DFT results

Compound; System; Theory; Remark; Core-level O 1s binding-energy shift (relative to its element's mean in the defect-free film) [eV]
low-density amorphous InGaZnO4 (4.75 g/cm³); "O atom (of a hydroxyl; neighbours Ga at 1.83 Å (which has 4 O), Zn at 2.01 Å (4 O); H at 0.975 Å; 0.97 Å from the defect) at interstitial H (charge -1; as a hydroxyl; nearest metals Ga at 2.3 Å, Zn at 2.4 Å, In at 2.6 Å, Zn at 2.9 Å and In at 3.0 Å)"; r2SCAN ΔSCF; "a learned potential made the glass; metals trap two of the electrons, and in HSE06 such forms are almost never as stable as charge +1; without the cell's charged background, about 0.2 eV higher per unit of positive charge"; 1.33